r2SCAN meta-GGA run on CsCl-type ScPt finished: highest phonon frequency = 295 cm-1, mean phonon frequency = 128 cm-1, Debye temperature of the mean phonon frequency = 246 K, widest phonon gap = 55 cm-1, zero point energy = 23.9 meV/atom, isochoric specific heat at 298 K = 0.199 J/(g K) [observed: Debye temperature 227 K (CsCl type, calorimetric, extrapolated to 0 K)]
r2SCAN+U run on BaMoO3 in C222_1, no. 20 finished: rms displacement at 298 K (Ba, a) = 0.092 Å, rms displacement at 298 K (Ba, b) = 0.093 Å, rms displacement at 298 K (Ba, c) = 0.179 Å, rms displacement at 298 K (Mo, a) = 0.065 Å, rms displacement at 298 K (Mo, b) = 0.069 Å, rms displacement at 298 K (Mo, c) = 0.068 Å